First-principles data

## C₂N₃Nb₆O (Cm, no. 8), +2.4% biaxial strain in the (001) plane
PBEsol results
remark: without LO-TO splitting
highest phonon wavenumber at q = 0 (without LO–TO splitting): 693 cm-1

## Lu₂Te₃ (P2₁/m, no. 11)
PBEsol results
ΔEf: -1.26 eV atom⁻¹

## Ba₂H₇Re (Cm, no. 8), +1.6% biaxial strain in the (001) plane
r2SCAN results
atomic volume: 14.7 Å³/atom

## AlGa₂InP₄ (R3m, no. 160)
AM05 results
atomic volume: 21.5 Å³/atom

## HfMoN₂ (P-6, no. 174)
r2SCAN results
atomic volume: 11.5 Å³/atom

## CdPbSe₄Sn₂ (P2/m, no. 10), -0.75% uniaxial strain along [100]
PET-MAD-S 1.6 (machine-learned potential) results
remark: without LO-TO splitting
highest phonon wavenumber at q = 0 (without LO–TO splitting): 149 cm-1

## AlLa₃O (Pm-3m, no. 221)
r2SCAN results
intraband plasma frequency ωp (isotropic average): 3.857 eV
directionally averaged resistivity–mean free path product: 18.78 10⁻¹⁶ Ω m²

## O₃Rb₂Te (P321, no. 150), +0.75% biaxial strain in the (0001) plane
PBEsol results
strain energy Es: 0.449 meV atom⁻¹
average in-plane stress (tensile positive): 0.417 GPa

## BaAu2SnS2Se2 (C2)
vdW-DF3-opt1 results
calculated Eg^dir: 0.645 eV

## GaS₃ScTeZn (P1, no. 1)
PBEsol results
remark: doubtful
me*: 1.20 m_e

## Al₂InN₃ (P3m1, no. 156), +1% uniaxial strain along [0001]
r2SCAN results
calculated bandgap: 1.50 eV

## Ca₂SSe₂Sn (Imm2, no. 44), +1.5% biaxial strain in the (001) plane
PBEsol results
remark: without LO-TO splitting
highest phonon wavenumber at q = 0 (without LO–TO splitting): 212 cm-1